First-principles data

Q: What does MS-PBEl give for Ba₂GeO₄ (space group I4/mmm) (remark: doubtful: it includes the strain energy of another functional's geometry)?
A: The ΔHf is -2.32 eV/atom.

Q: What does PET-OMat-S (machine-learned potential) give for GaPd₂Ba (space group R3̄m)?
A: The ΔHf is -0.68 eV/atom.